{"formula": "trigonal HgMg2S3", "sg": "P3m1, No. 156", "xc": "r2SCAN", "directionally averaged hole effective mass (harmonic mean) [mₑ]": 0.456}
{"formula": "tetragonal RbNa2VO4", "sg": "I-42m, No. 121", "xc": "DD-r2SCANH", "computed lowest direct band-gap energy E_dir [eV]": 7.646}